With r²SCAN+rVV10, we obtain for trigonal AcUHfS₆ (P3̄1c, No. 163) a number of electrons in occupied 5d states per Hf atom of 2.5, a number of electrons in occupied 3p states per S atom of 4.5 and an occupied S 3p band center relative to the valence band maximum of -2.16 eV. With r²SCAN+SOC, we obtain for monoclinic Mg₂BeBr₆ (C2/c, No. 15) a SOC-induced valence-band spin splitting of 0.00 meV, a valence-band spin-splitting strength αv of 0.00 eV Å, a magnitude of the conduction-band spin splitting of 0.00 meV and a conduction-band spin-splitting constant α of 0.00 eV Å.